First-principles data

Compound  System  Functional  Remark  E_kin(reflected H) [eV]  Energy ratio E_1/E_0 of the scattered H projectile [%]  Polar exit angle θ_f of scattered H, measured from the normal [degrees]  Scattering angle of reflected H relative to the incident direction [degrees]
monolayer of WSe2  one impact of a neutral 25 eV H atom, incident along the normal, aimed at a point 0.1 Å from the highest W atom, on a line that passes 1.84 Å from Se at the top and 1.87 Å from Se at the top, slab at 0 K  r²SCAN molecular dynamics  not checked against measurements; one trajectory, not a mean  24.46  97.9  16  164